Computed values

Calculations on C16H11Cl2NO4 (space group P-1) with r²SCAN+rVV10 yield a conduction-band effective mass of 13.00 m_e.
With r²SCAN+rVV10, we obtain for Sn3(BF4)F5 (space group P21/c) a conduction-band effective mass of 2.10 m_e.